a-In–Ga–Zn–O with cation ratio In:Ga:Zn = 4:1:1, O atom (bonded to 3 In and 1 Zn; 3.12 Å from the defect) at an O vacancy (charge +2; the missing O was bonded to 3 In and 2 Zn; nearest metals In at 2.3 Å, Zn at 2.5 Å, In at 2.5 Å, Zn at 2.5 Å and In at 2.6 Å) by LAK on r²SCAN geometries (remark: such values missed their lab check; a learned potential made the glass; includes a lasting rearrangement of the glass) -> quadrupole coupling C_Q of ¹⁷O 1.82 MHz
rutile TiO2 in P42/mnm, Al on Ti's site next to Ga on Ti's site, charge -1, spin 1/2, about C1 symmetry by HSE06 (remark: this charge is never the stable one) -> net spin on all the Al atoms -0.01 electrons, net spin on all the Ga atoms -0.01 electrons, net spin on all the O atoms 1.04 electrons, net spin on all the Ti atoms -0.03 electrons
chlorine adatom on tungsten (100) by transition-state theory on r²SCAN+rVV10 (remark: this method missed its lab check on barriers; a lower route may have been missed; the slab's magnetism may be an artefact) -> rate per path of hopping in the second easiest direction (25 °C) 830000 s⁻¹, rate per path of hopping in the second easiest direction (100 °C) 2e+07 s⁻¹, rate per path of hopping in the second easiest direction (250 °C) 7.9e+08 s⁻¹, rate per path of hopping in the second easiest direction (400 °C) 6e+09 s⁻¹
(100) silicon with a 2×1 dimer reconstruction and every dimer atom singly H-terminated, etch step H(g) → H (on the site's neighbour Si), with the surface's Si-Si parted (the first reaction of H• near the Si-Si back bond of (*Si)2(*SiH)SiH; biaxially strained by -2%), 1.14 nm² surface cell by r²SCAN+rVV10 (remark: its k-points omit Γ, so the gap may be too wide) -> highest occupied level of the slab (before the step, relative to vacuum) -5.05 eV, lowest unoccupied level of the slab (before the step, relative to vacuum) -3.39 eV
gaseous Se(SiMe3)F, name: fluoro(trimethylsilyl)selenium by binary-encounter-Bethe (BEB) theory on G0W0 levels//ωB97X-D3(BJ) (remark: not checked against measurements) -> electron-impact ionization rate coefficient (Maxwellian electrons, kT = 2 eV) 4.9e-16 m³/s, electron-impact ionization rate coefficient (Maxwellian electrons, kT = 3 eV) 3.8e-15 m³/s, electron-impact ionization rate coefficient (Maxwellian electrons, kT = 5 eV) 2.4e-14 m³/s, electron-impact ionization rate coefficient (Maxwellian electrons, kT = 10 eV) 1.3e-13 m³/s
4H-silicon carbide in P6_3mc, No. 186, nearest-neighbor C_Si–Si_C pair, 4H polytype, charge +1, Cs symmetry, local vibrational mode: the 2nd highest of 5, mostly of atoms other than the defect's C and Si, in a phonon gap by r2SCAN (remark: its lab check passed, but had no case like this; less sure, as it changed much in a smaller cell) -> harmonic wavenumber 717 cm-1, harmonic wavenumber (¹³C in place of ¹²C at the defect's C) 716 cm-1, harmonic wavenumber (¹³C in place of ¹²C at a C 1.65 Å from the defect's C) 702 cm-1
clean Ge(001)-(2×1) apart from the reaction site, reaction Ga(CH3)2* → GaCH3* + CH3* (decomposition of an adsorbed fragment; the group's CH3 moves to a surface Ge atom that is three or more bonds from its site, and its Ga atom bonds to a surface Ge atom that is bonded to its site) at neighbouring atoms of two dimers in one row (Ge-Ga(CH3)2 and Ge-CH3), 2.56 nm² surface cell by transition-state theory on rev-vdW-DF2//r²SCAN+rVV10 (remark: r2SCAN+rVV10 missed its lab check on barriers; a lower path may exist; the surface rearranged as it relaxed) -> log10 of the rate constant of crossing the barrier in s⁻¹ (300 °C) 6.1, log10 of the rate constant of crossing the barrier in s⁻¹ (400 °C) 6.9, log10 of the rate constant of crossing the barrier in s⁻¹ (500 °C) 7.5
diffusion of the interstitial C along the coincidence interface of Al-terminated θ-CuAl2(001) with N-terminated WC-type TaN(0001), matched at 3:15 surface cells, rotated by 15°, TaN strained by 0.1% and -3.7% by PBEsol (remark: the same calculation in r2SCAN missed its lab check; an idealized interface; metastable, as the host can rebuild around the defect) -> segregation energy from the same defect in bulk CuAl2 (negative if bound) -0.52 eV